In-Ga-Zn oxide (amorphous, 1:2:1 metal atomic ratio), O atom (bonded to 1 In, 1 Ga and 1 Zn; 2.57 Å from the defect) at an O vacancy holding two H (charge 0; as two H on metals; the missing O was bonded to 1 In, 2 Ga and 1 Zn; nearest metals Ga at 1.8 Å, Ga at 2.1 Å, In at 2.1 Å, Zn at 2.6 Å and Zn at 3.6 Å)
functional: r2SCAN meta-GGA
remark: not checked against measurements; a learned potential made the glass; with the core hole its sign may differ
initial-state O 1s binding-energy shift (relative to its element's mean in the defect-free film): -0.21 eV
initial-state O 1s binding-energy shift (relative to the same atom without the defect): 0.01 eV

amorphous Ga2O3, O vacancy holding one H (charge +1)
functional: r2SCAN meta-GGA
remark: not checked against measurements; a learned potential made the glass; without the cell's charged background, about 0.2 eV higher per unit of positive charge; with the core hole its sign may differ; some sites include a lasting rearrangement of the glass
initial-state O 1s binding-energy shift (averaged over the O within 4 Å of the defect, relative to the same atoms without it, mean over 12 sites): 0.14 eV
initial-state O 1s binding-energy shift (averaged over the O within 4 Å of the defect, relative to the same atoms without it, lowest of 12 sites): -0.06 eV
initial-state O 1s binding-energy shift (averaged over the O within 4 Å of the defect, relative to the same atoms without it, highest of 12 sites): 0.29 eV

reduced-density amorphous InGaZnO4 (ρ = 5.53 g cm⁻³), O atom (bonded to 1 In and 3 Zn; 3.81 Å from the defect) at an O vacancy (charge +2; the missing O was bonded to 1 In, 1 Ga and 2 Zn; nearest metals Ga at 2.4 Å, In at 2.5 Å, Zn at 2.5 Å, Zn at 2.8 Å and Ga at 3.2 Å)
functional: r2SCAN meta-GGA
remark: not checked against measurements; a learned potential made the glass; without the cell's charged background, about 0.2 eV higher per unit of positive charge; with the core hole its sign may differ
initial-state O 1s binding-energy shift (relative to its element's mean in the defect-free film): -0.13 eV
initial-state O 1s binding-energy shift (relative to the same atom without the defect): 0.21 eV

In-Ga-Zn oxide (amorphous, 3:1:2 metal atomic ratio), O atom (bonded to 2 In and 2 Zn; to 3 In and 1 Zn without the defect; 2.02 Å from the defect) at an O vacancy (charge +2; the missing O was bonded to 2 In and 2 Zn; nearest metals Zn at 2.1 Å, In at 2.4 Å, In at 2.5 Å, Zn at 2.5 Å and In at 3.2 Å)
functional: r2SCAN meta-GGA
remark: not checked against measurements; a learned potential made the glass; without the cell's charged background, about 0.2 eV higher per unit of positive charge; with the core hole its sign may differ
initial-state O 1s binding-energy shift (relative to its element's mean in the defect-free film): 0.37 eV
initial-state O 1s binding-energy shift (relative to the same atom without the defect): 0.30 eV

In-Ga-Zn oxide (amorphous, 4:1:1 metal atomic ratio), O atom (bonded to 3 In and 1 Ga; 2.93 Å from the defect) at an O vacancy holding one H (charge +1; as H on metal; the missing O was bonded to 3 In and 1 Zn; nearest metals In at 2.0 Å, In at 2.2 Å, Zn at 2.3 Å, In at 2.4 Å and Zn at 3.2 Å)
functional: r2SCAN meta-GGA
remark: not checked against measurements; a learned potential made the glass; without the cell's charged background, about 0.2 eV higher per unit of positive charge; with the core hole its sign may differ
initial-state O 1s binding-energy shift (relative to its element's mean in the defect-free film): 0.31 eV
initial-state O 1s binding-energy shift (relative to the same atom without the defect): 0.16 eV

amorphous indium zinc oxide with an atomic In:Zn ratio of 5:1, O atom (bonded to 3 In and 1 Zn; 3.10 Å from the defect) at interstitial H (charge -1; as H on metal; nearest metals Zn at 1.6 Å, In at 1.9 Å, In at 2.9 Å, Zn at 3.1 Å and In at 3.5 Å)
functional: r2SCAN meta-GGA
remark: not checked against measurements; a learned potential made the glass; usually not the lowest form at this charge; without the cell's charged background, about 0.2 eV higher per unit of positive charge; with the core hole its sign may differ
initial-state O 1s binding-energy shift (relative to its element's mean in the defect-free film): 0.35 eV
initial-state O 1s binding-energy shift (relative to the same atom without the defect): 0.24 eV

In-Ga-Zn oxide (amorphous, 1:1:4 metal atomic ratio), O atom (bonded to 1 Ga and 3 Zn; 2.81 Å from the defect) at interstitial H (charge -1; as H on metal; nearest metals Zn at 1.7 Å, Zn at 1.8 Å, Zn at 2.2 Å, Zn at 2.7 Å and Zn at 2.9 Å)
functional: r2SCAN meta-GGA
remark: not checked against measurements; a learned potential made the glass; usually not the lowest form at this charge; without the cell's charged background, about 0.2 eV higher per unit of positive charge; with the core hole its sign may differ
initial-state O 1s binding-energy shift (relative to its element's mean in the defect-free film): 0.48 eV
initial-state O 1s binding-energy shift (relative to the same atom without the defect): -0.17 eV

amorphous Ga-Zn oxide (Ga:Zn = 1:2), O atom (bonded to 1 Ga and 3 Zn; 3.79 Å from the defect) at interstitial H (charge -1; as H on metal; nearest metals Ga at 1.6 Å, Zn at 1.8 Å, Zn at 2.8 Å, Ga at 2.9 Å and Ga at 2.9 Å)
functional: r2SCAN meta-GGA
remark: not checked against measurements; a learned potential made the glass; usually not the lowest form at this charge; without the cell's charged background, about 0.2 eV higher per unit of positive charge; with the core hole its sign may differ
initial-state O 1s binding-energy shift (relative to its element's mean in the defect-free film): -0.11 eV
initial-state O 1s binding-energy shift (relative to the same atom without the defect): -0.03 eV

amorphous gallium zinc oxide with an atomic Ga:Zn ratio of 5:1, O atom (bonded to 3 Ga and 1 Zn; to 2 Ga and 1 Zn without the defect; 2.98 Å from the defect) at interstitial H (charge -1; as a hydroxyl; nearest metals Ga at 2.3 Å, Zn at 2.4 Å, Ga at 2.5 Å, Ga at 2.6 Å and Ga at 2.7 Å)
functional: r2SCAN meta-GGA
remark: not checked against measurements; a learned potential made the glass; metals trap two of the electrons, and in HSE06 such forms are almost never as stable as charge +1; includes a lasting rearrangement of the glass; without the cell's charged background, about 0.2 eV higher per unit of positive charge; with the core hole its sign may differ
initial-state O 1s binding-energy shift (relative to its element's mean in the defect-free film): 0.12 eV
initial-state O 1s binding-energy shift (relative to the same atom without the defect): -0.07 eV

In-Ga-Zn oxide (amorphous, 1:3:2 metal atomic ratio), O atom (bonded to 1 In, 1 Ga and 1 Zn; 2.89 Å from the defect) at interstitial H (charge +1; as a hydroxyl; nearest metals Zn at 2.5 Å, In at 2.5 Å, Ga at 2.5 Å, Zn at 2.6 Å and In at 2.7 Å)
functional: r2SCAN meta-GGA
remark: not checked against measurements; a learned potential made the glass; without the cell's charged background, about 0.2 eV higher per unit of positive charge; with the core hole its sign may differ
initial-state O 1s binding-energy shift (relative to its element's mean in the defect-free film): -0.03 eV
initial-state O 1s binding-energy shift (relative to the same atom without the defect): 0.03 eV

In-Ga-Zn oxide (amorphous, 2:2:1 metal atomic ratio), O atom (bonded to 1 In, 2 Ga and 1 Zn; 2.75 Å from the defect) at interstitial H (charge -1; as H on metal; nearest metals Ga at 1.6 Å, In at 2.7 Å, Zn at 2.8 Å, In at 3.1 Å and Ga at 3.5 Å)
functional: r2SCAN meta-GGA
remark: not checked against measurements; a learned potential made the glass; usually not the lowest form at this charge; includes a lasting rearrangement of the glass; without the cell's charged background, about 0.2 eV higher per unit of positive charge; with the core hole its sign may differ
initial-state O 1s binding-energy shift (relative to its element's mean in the defect-free film): 0.15 eV
initial-state O 1s binding-energy shift (relative to the same atom without the defect): -0.14 eV

In-Ga-Zn oxide (amorphous, 10:1:1 metal atomic ratio), O atom (bonded to 4 In; 2.95 Å from the defect) at interstitial H (charge +1; as a hydroxyl; nearest metals In at 2.5 Å, In at 2.6 Å, In at 2.6 Å, In at 2.9 Å and In at 3.1 Å)
functional: r2SCAN meta-GGA
remark: not checked against measurements; a learned potential made the glass; without the cell's charged background, about 0.2 eV higher per unit of positive charge; with the core hole its sign may differ
initial-state O 1s binding-energy shift (relative to its element's mean in the defect-free film): 0.33 eV
initial-state O 1s binding-energy shift (relative to the same atom without the defect): 0.19 eV

In-Ga-Zn oxide (amorphous, 1:4:1 metal atomic ratio), O atom (bonded to 2 In, 1 Ga and 1 Zn; to 1 In, 1 Ga and 1 Zn without the defect; 2.54 Å from the defect) at an O vacancy holding one H (charge -1; as H on metal; the missing O was bonded to 1 In and 2 Ga; nearest metals Ga at 1.5 Å, In at 1.6 Å, Ga at 2.3 Å, Ga at 3.3 Å and Zn at 3.6 Å)
functional: r2SCAN meta-GGA
remark: not checked against measurements; a learned potential made the glass; metals trap two of the electrons, and in HSE06 such forms are almost never as stable as charge +1; without the cell's charged background, about 0.2 eV higher per unit of positive charge; with the core hole its sign may differ
initial-state O 1s binding-energy shift (relative to its element's mean in the defect-free film): -0.12 eV
initial-state O 1s binding-energy shift (relative to the same atom without the defect): 0.04 eV

In-Ga-Zn oxide (amorphous, 5:1:6 metal atomic ratio), O atom (bonded to 2 In and 1 Zn; to 2 In and 2 Zn without the defect; 1.79 Å from the defect) at an O vacancy (charge +2; the missing O was bonded to 2 In and 2 Zn; nearest metals In at 2.5 Å, Zn at 2.6 Å, Zn at 2.6 Å, Zn at 2.6 Å and In at 2.7 Å)
functional: r2SCAN meta-GGA
remark: not checked against measurements; a learned potential made the glass; without the cell's charged background, about 0.2 eV higher per unit of positive charge; with the core hole its sign may differ
initial-state O 1s binding-energy shift (relative to its element's mean in the defect-free film): 0.10 eV
initial-state O 1s binding-energy shift (relative to the same atom without the defect): 0.06 eV

In-Ga-Zn oxide (amorphous, 2:1:1 metal atomic ratio), O atom (bonded to 1 In, 1 Ga and 2 Zn; 3.51 Å from the defect) at interstitial H (charge +1; as a hydroxyl; nearest metals Zn at 2.4 Å, In at 2.6 Å, Zn at 2.6 Å, Ga at 2.7 Å and In at 2.8 Å)
functional: r2SCAN meta-GGA
remark: not checked against measurements; a learned potential made the glass; includes a lasting rearrangement of the glass; without the cell's charged background, about 0.2 eV higher per unit of positive charge; with the core hole its sign may differ
initial-state O 1s binding-energy shift (relative to its element's mean in the defect-free film): -0.54 eV
initial-state O 1s binding-energy shift (relative to the same atom without the defect): -0.34 eV

amorphous indium gallium oxide with an atomic In:Ga ratio of 3:1, O atom (neighbours Ga at 1.86 Å (which has 4 O), Ga at 1.90 Å (4 O), In at 2.14 Å (6 O)), defect-free, quenched sample 1
functional: r2SCAN meta-GGA
remark: not checked against measurements; a learned potential made the glass
initial-state O 1s binding-energy shift (relative to its element's mean in the defect-free film): 0.18 eV